Calculated properties

According to r2SCAN, ThCoSn4 in Cmcm (on the lattice of ThCoGa4) has a DOS within ~0.4 eV of EF of 0.458 states/eV per atom. According to WC, Mo6PbS4Se4 in P-1, #2 (under biaxial strain of +1% in the (001) plane) (remark: doubtful: the average over energy may be far from the value at the Fermi level itself, and can even change the other way) has a DOS within ~0.4 eV of EF of 0.450 states/eV per atom. According to PBE+D3(BJ), TiReS2Se2 in Pm has a DOS within ~0.4 eV of EF of 0.471 states/eV per atom. According to PBEsol, Pt7Si4 in Imm2, #44 (under biaxial strain of +1% in the (100) plane) has a DOS within ~0.4 eV of EF of 0.324 states/eV per atom, a strain energy per atom of 0.989 meV per atom and a half-trace of the in-plane stress tensor (compression negative) of 1.320 GPa. At the LDA level, BrPTa in P-3m1, #164 shows a DOS within ~0.4 eV of EF of 0.422 states/eV per atom. According to PBE, Al2NV3 in P4132, #213 (fixed V3Ga2N cell) has a DOS within ~0.4 eV of EF of 0.580 states/eV per atom. According to r2SCAN, MoRe3S4Te4 in R3m, #160 has a DOS within ~0.4 eV of EF of 0.252 states/eV per atom. According to LDA, AlN3Ti2V2 in P63mc, #186 has a DOS within ~0.4 eV of EF of 0.567 states/eV per atom. At the PBE+D3(BJ) level, Re2S7SeSn2 in P3m1, #156 (under biaxial strain of -1% in the (0001) plane) shows a DOS within ~0.4 eV of EF of 0.373 states/eV per atom, a strain energy per atom of 3.282 meV per atom and a half-trace of the in-plane stress tensor (compression negative) of -2.432 GPa. According to PBEsol, B7N4P3 in R3m (+1.5% biaxial strain in the (0001) plane) has a DOS within ~0.4 eV of EF of 0.033 states/eV per atom, a strain energy per atom of 5.473 meV per atom and a half-trace of the in-plane stress tensor (compression negative) of 7.371 GPa. At the PBE level, C3HfTaV in P-3m1, #164 (P-3m1 configuration, 17% heteroatomic pairs) shows a DOS within ~0.4 eV of EF of 0.366 states/eV per atom and an E_rel (reference: P-3m1 ordering, 33% unlike pairs) of 13.63 meV per atom. At the LDA level, Mo5N6Ta in C2/m, #12 (under biaxial strain of +1% in the (001) plane) shows a DOS within ~0.4 eV of EF of 0.412 states/eV per atom, a strain energy per atom of 4.119 meV per atom and a half-trace of the in-plane stress tensor (compression negative) of 7.227 GPa. At the PBEsol level, Ta5MoN6 in Pmm2 shows a DOS within ~0.4 eV of EF of 0.194 states/eV per atom. According to RPBE, C3NbSi2 in P3m1, #156 (remark: doubtful: the average over energy may be far from the value at the Fermi level itself, and can even change the other way) has a DOS within ~0.4 eV of EF of 0.304 states/eV per atom. At the PBEsol level, CoScSi in Pnma, #62 shows a DOS within ~0.4 eV of EF of 0.581 states/eV per atom. At the r2SCAN level, CHf3N5Nb3 in P4mm, #99 shows a DOS within ~0.4 eV of EF of 0.328 states/eV per atom.